With PBEsol, we obtain for RhMg2 (P-3m1) a ρ(300 K) of 11.9 micro-ohm cm.